{"formula": "Al0.25Ga0.75N with Si3N4 films on its polar faces", "case": "Si atom (bonded to 4 N at 1.71 to 1.81 Å; 1.8 Å from the defect's centre; 4.3 Å into the amorphous Si3N4 from the interface at the N face (000-1) of Al0.25Ga0.75N) at an N dangling bond (backed by two Si) (charge +1; 3.4 Å into the amorphous Si3N4 from the interface at the N face (000-1) of Al0.25Ga0.75N) in a stack", "xc": "HSE06", "remark": "one small model of the interface; the defect has rebonded away from its first site", "ground-state IAO charge of Si [e]": 1.44}
{"formula": "amorphous SiO2 on β-Ga2O3(-201)", "case": "Si atom (bonded to 3 O at 1.60 to 1.64 Å and 1 Si at 2.28 Å; 2.6 Å from the defect's centre; 2.5 Å into the amorphous SiO2 from the interface) at an O vacancy (charge 0; 1.3 Å into the amorphous SiO2 from the interface) in a stack", "xc": "HSE06", "remark": "one small model of the interface", "ground-state IAO charge of Si [e]": 1.41}
{"formula": "Si4O5N2 on Si(001)", "case": "Si atom (bonded to 1 F at 1.62 Å and 3 Si at 2.34 to 2.46 Å; bonded to the added F; 1.2 Å into the Si from the interface) at an O vacancy with added 2 F (charge 0; 1.5 Å into the amorphous Si4O5N2 from the interface) in a stack", "xc": "HSE06", "remark": "one small model of the interface", "ground-state IAO charge of Si [e]": 0.58}